KAlSbH in #160, (0001) in-plane biaxial strain of -2% / PET-OMat-S (machine-learned potential) / strain energy 5.361 meV per atom / mean in-plane stress (negative in compression) -1.594 GPa
MgAgCl3 in R-3, +1.5% biaxial strain in the (0001) plane / r2SCAN+D3(BJ)-ATM / strain energy 1.950 meV per atom / mean in-plane stress (negative in compression) 0.961 GPa
Sc2InGaO6 in P-3m1, -2% uniaxial strain along [0001] / SG4 / strain energy 3.713 meV per atom / applied uniaxial stress (σ > 0 for tension) -4.602 GPa
ferroelectric lithium metatantalate, (0001) in-plane biaxial strain of +3% / vdW-DF-cx / strain energy 13.21 meV per atom / mean in-plane stress (negative in compression) 6.256 GPa
MgAg$_2$TiSe$_4$ in #82, strained +0.75% in shear between [110] and [001] / DFT-LDA / strain energy 0.060 meV per atom / shear stress τ 0.097 GPa
FePdPt$_2$ in #123, under uniaxial strain of +0.75% in the [110] direction / PET-OMat-S (machine-learned potential) / strain energy 0.573 meV per atom / applied uniaxial stress (σ > 0 for tension) 1.599 GPa
BiN$_2$F$_5$ in #71, strained +3.6% in shear between [010] and [100] / r2SCAN+D3(BJ) / strain energy 0.443 meV per atom / shear stress τ 0.234 GPa
ordered K$_{0.5}$Na$_{0.5}$MgSi$_2$O$_5$F in #12, under uniaxial strain of -3% in the [100] direction / r2SCAN meta-GGA / strain energy 7.410 meV per atom / applied uniaxial stress (σ > 0 for tension) -6.493 GPa
hexagonal-diamond germanium, under uniaxial strain of +3% in the [1$\bar{1}$00] direction / GFN1-xTB (tight binding) / strain energy 6.029 meV per atom / applied uniaxial stress (σ > 0 for tension) 2.604 GPa
ordered Cd$_{0.5}$Hg$_{0.25}$Zn$_{0.25}$S in #160, under uniaxial strain of +2% in the [1$\bar{1}$00] direction / Stillinger-Weber (force field) / strain energy 2.843 meV per atom / applied uniaxial stress (σ > 0 for tension) 1.947 GPa
HfZr$_2$SiC$_4$ in #156, (11$\bar{2}$0) in-plane biaxial strain of -0.75% / DFT (PBEsol) / strain energy 1.287 meV per atom / mean in-plane stress (negative in compression) -1.873 GPa
ordered Si$_{0.5}$Ge$_{0.5}$ in #166, (0001) in-plane biaxial strain of +1.5% / MACE-MPA-0 (machine-learned potential) / strain energy 5.310 meV per atom / mean in-plane stress (negative in compression) 2.544 GPa
coesite (silicon(IV) oxide), ε$_{biax}$ = +1% in the (010) plane, all other strains zero / DFT (PBEsol) / strain energy 1.788 meV per atom / mean in-plane stress (negative in compression) 2.471 GPa
aluminium nitride in #225, (001) in-plane biaxial strain of -2.4% / AM05 / strain energy 16.67 meV per atom / mean in-plane stress (negative in compression) -14.06 GPa
BaAs$_3$ in #12, ε$_{biax}$ = +1.6% in the (001) plane, all other strains zero / HSE06 hybrid DFT / strain energy 4.264 meV per atom / mean in-plane stress (negative in compression) 1.491 GPa
trigonal lithium metaniobate, (0001) in-plane biaxial strain of -2% / DFT (PBEsol) / strain energy 6.006 meV per atom / mean in-plane stress (negative in compression) -4.744 GPa
wurtzite cadmium(II) telluride in #186, under uniaxial strain of +0.5% in the [0001] direction / optB88-vdW / strain energy 0.138 meV per atom / applied uniaxial stress (σ > 0 for tension) 0.243 GPa
Mg$_3$STe$_2$ in #164, (10$\bar{1}$0) in-plane biaxial strain of +1% / LDA+SOC / strain energy 1.585 meV per atom / mean in-plane stress (negative in compression) 1.126 GPa
InGaS$_2$Se in #36, ε = -2.25% along [010], all other strain components zero / rVV10 / strain energy 1.862 meV per atom / applied uniaxial stress (σ > 0 for tension) -1.155 GPa
In4SbPBi2 in I-4, +1% biaxial strain in the (001) plane / MACE-MPA-0 (machine-learned potential) / strain energy 0.844 meV per atom / mean in-plane stress (negative in compression) 0.390 GPa
Rh$_3$Zn$_2$Sb in #164, under uniaxial strain of +3% in the [11$\bar{2}$0] direction / r2SCAN meta-GGA (remark: doubtful) / strain energy 6.899 meV per atom
Cu2InGaSe4 in I-4, +2% uniaxial strain along [110], other dimensions held / DFT (PBEsol) / strain energy 2.977 meV per atom / applied uniaxial stress (σ > 0 for tension) 2.076 GPa
In$_2$GaTe$_3$ in #164, (0001) in-plane biaxial strain of +2% / vdW-DF2 (remark: doubtful) / strain energy 4.178 meV per atom
BaP3 in C2/m, +2% biaxial strain in the (100) plane / r2SCAN meta-GGA / strain energy 5.113 meV per atom / mean in-plane stress (negative in compression) 1.654 GPa